{"formula": "gaseous S(OH)(OtBu)⁻", "case": "doublet, rearranged, anion of: (tert-butoxo)(hydroxo)sulfur", "xc": "ωB97X-D3(BJ)", "shortest d(S–O) [Å]": 1.570}